Calculated properties

| Crystal | Space group | Case | lab value | Theory | Remark | Mean electron mass [m_e] |
|---|---|---|---|---|---|---|
| ordered Sn0.5Si0.5O2 | No. 150 | - | - | PBE | - | 0.57 |
| La2YLuO6 | No. 6 | - | - | PBEsol | doubtful | 0.67 |
| In6Ga2Se5S3 | P3m1 | -1.5% uniaxial strain along [1-100] | - | PBE+D3(BJ) | - | 0.10 |
| AlGa2N3 | No. 9 | -0.5% strain applied along the [100] axis | - | TASK | - | 0.25 |
| B2Al3P4As | R3m | - | - | PBEsol | doubtful: the gap is so narrow that the bands may be inverted | 0.34 |
| PbZnSeTe | P3m1 | - | - | PBEsol+U+SOC | - | 0.33 |
| AlAs | - | (001)-plane biaxial strain: +0.5% | unstrained AlAs (F-43m): electron mass 0.35 m_e (density-of-states, approximate) | WC | doubtful: the result may have an error that comes from the set-up or the analysis | 0.32 |
| Zr3SiO8 | Immm | - | - | r2SCAN | - | 1.32 |
| Bi2FeAlO6 | No. 25 | (001)-plane biaxial strain: +2% | - | LDA | not the ground state; doubtful | 2.09 |
| ordered AlP0.75As0.25 | No. 160 | - | - | WC | - | 0.32 |
| Lu3CuS3Te2 | No. 189 | - | - | LDA | doubtful | 0.92 |
| Pb2ZrSnO6 | P4/mmm | at 8 GPa | - | PBEsol | - | 0.27 |